Simulation summary

Calculations on the (211) facet of cubic NdPd3Se4 (Pm-3n) with r²SCAN yield a work function Φ of 4.90 eV.

With r²SCAN, we obtain for the (01-12) facet of rhombohedral AgGa2Li2 (R-3m) a work function Φ of 3.29 eV.

Calculations on the (013) facet of orthorhombic NiSn2Y3 (Pnma) with r2SCAN+rVV10 yield a work function Φ of 3.82 eV.

Calculations on the (101) facet of monoclinic C2Nd2S (C2/c) with r²SCAN yield a work function Φ of 2.60 eV.

With r²SCAN, we obtain for the (001) surface of LiTiO2 (I41/amd) a work function Φ of 2.27 eV.

With r²SCAN, we obtain for the (101) facet of tetragonal Al6CaPt (P4/mmm) a work function Φ of 3.70 eV.

Calculations on the (101) facet of orthorhombic MgNi2Sc6 (Immm) (nonmagnetic calculation) with r²SCAN yield a work function Φ of 3.57 eV.

With r²SCAN, we obtain for the (011) facet of orthorhombic Cu4Ge4Sc3 (Immm) a work function Φ of 4.17 eV.

Calculations on the (100) facet of orthorhombic AlCo6Mn5 (Cmmm) with r²SCAN yield a work function Φ of 4.45 eV.

Calculations on the (100) facet of orthorhombic YZr (Pbcm) with r²SCAN yield a work function Φ of 2.71 eV.

Calculations on the (010) surface of Mn2FeAl3 (C2/m) with r²SCAN yield a work function Φ of 4.59 eV.

With r2SCAN+rVV10, we obtain for the (101) facet of monoclinic C3Nb2Zr2 (C2/m) a work function Φ of 3.74 eV.

With r²SCAN, we obtain for the (11-20) facet of rhombohedral Al3AuHf2 (R-3m) a work function Φ of 4.37 eV.

Calculations on the (10-10) facet of hexagonal C2GaNb3 (P6_3/mmc) with r²SCAN yield a work function Φ of 3.93 eV.

With r²SCAN, we obtain for the (201) facet of monoclinic Co2Fe8Ga (C2/m) a work function Φ of 4.11 eV.

Calculations on the (111) surface of Nb4NiGe (I422) (no spin) with r²SCAN yield a work function Φ of 4.02 eV.